Calculated properties

OH-terminated amorphous Al$_{2}$O$_{3}$ (7.2 OH nm⁻²), MoCl5 adsorbed on a full inhibitor layer of bis(dimethylamino)dimethylsilane (bound by SiMe2(NMe2)2 + H* → SiC4H12N* + C2H7N; 1.8 per nm²), 1.11 nm² supercell by r2SCAN+rVV10 (remark: it binds more strongly between the inhibitors; one patch of a glass that a learned potential made; the slab has a lower form) -> nearest-neighbour distance from the molecule's Cl to inhibitor H 2.53 angstrom, height of the precursor Mo atom above the topmost heavy atom of the undisturbed layer 1.8 angstrom, net Bader charge of the adsorbed molecule -0.29 e
TiN (100), bare, MoCl5 adsorbed on a full inhibitor layer of aniline (bound by aniline → C6H6N* + ½ H2; 4.5 per nm²), 1.78 nm² supercell by r2SCAN+rVV10 (remark: it binds more strongly between the inhibitors; its electronic state is in doubt; the adsorbed precursor is ionized, so this holds only at about one per cell) -> nearest-neighbour distance from the molecule's Cl to inhibitor H 2.63 angstrom, height of the precursor Mo atom above the topmost heavy atom of the undisturbed layer 3.5 angstrom, net Bader charge of the adsorbed molecule -0.64 e
Cu$_{2}$O(100) with a bridging OH density of 5.6 nm⁻², as a model of the native oxide on Cu, MoCl5 adsorbed on a full inhibitor layer of (dimethylamino)trimethylsilane (bound by SiMe3(NMe2) + H* → SiC3H9* + C2H7N; 2.8 per nm²), 1.43 nm² supercell by r2SCAN+rVV10 (remark: its electronic state is in doubt; the adsorbed precursor is ionized, so this holds only at about one per cell) -> nearest-neighbour distance from the molecule's Cl to inhibitor H 2.79 angstrom, height of the precursor Mo atom above the topmost heavy atom of the undisturbed layer 3.2 angstrom, net Bader charge of the adsorbed molecule -0.56 e
bare W(110) surface, MoCl5 adsorbed on a full inhibitor layer of 1-hexyne (bound by BuCCH → C6H9* + ½ H2; 5.4 per nm²), 1.48 nm² supercell by r2SCAN+rVV10 (remark: the adsorbed precursor is ionized, so this holds only at about one per cell) -> nearest-neighbour distance from the molecule's Cl to inhibitor H 2.73 angstrom, height of the precursor Mo atom above the topmost heavy atom of the undisturbed layer 2.0 angstrom, net Bader charge of the adsorbed molecule -0.56 e
bare Pt(111) surface, MoCl5 adsorbed on a full inhibitor layer of acetylacetone (enol) (bound by Hacac → C5H7O2* + ½ H2; 2.4 per nm²), 1.67 nm² supercell by r2SCAN+rVV10 -> nearest-neighbour distance from the molecule's Cl to inhibitor H 2.49 angstrom, shortest chlorine–platinum distance, from the molecule to the surface 2.56 angstrom, nearest-neighbour distance from the molecule's Mo to inhibitor O 2.11 angstrom, height of the precursor Mo atom above the topmost heavy atom of the undisturbed layer 1.5 angstrom, net Bader charge of the adsorbed molecule -0.67 e
OH-terminated amorphous SiO$_{2}$ (4.1 OH nm⁻²), HfCl4 adsorbed on a full inhibitor layer of butylphosphonic acid (bound by BuPO3H2 + OH* → PC4H10O3* + H2O; 3.4 per nm²), less one molecule per cell,, 1.45 nm² supercell by r2SCAN+rVV10 (remark: one patch of a glass that a learned potential made; the slab has a lower form) -> nearest-neighbour distance from the molecule's Cl to inhibitor H 2.13 angstrom, nearest-neighbour distance from the molecule's Hf to inhibitor O 2.10 angstrom, height of the precursor Hf atom above the topmost heavy atom of the undisturbed layer -3.0 angstrom, net Bader charge of the adsorbed molecule -0.10 e
bare Mo(110), MoCl5 adsorbed on a full inhibitor layer of pyrrole (bound by pyrrole → C4H4N* + ½ H2; 4.6 per nm²), 1.54 nm² cell by r2SCAN+rVV10 (remark: the adsorbed precursor is ionized, so this holds only at about one per cell) -> nearest-neighbour distance from the molecule's Cl to inhibitor H 2.58 angstrom, height of the precursor Mo atom above the topmost heavy atom of the undisturbed layer 1.1 angstrom, net Bader charge of the adsorbed molecule -0.88 e
bare Cu(111), MoCl5 adsorbed on a full inhibitor layer of pyridine (bound by pyridine → C5H4N* + ½ H2; 4.7 per nm²), 1.48 nm² cell by r2SCAN+rVV10 (remark: the adsorbed precursor is ionized, so this holds only at about one per cell) -> nearest-neighbour distance from the molecule's Cl to inhibitor H 2.52 angstrom, height of the precursor Mo atom above the topmost heavy atom of the undisturbed layer 3.3 angstrom, net Bader charge of the adsorbed molecule -0.90 e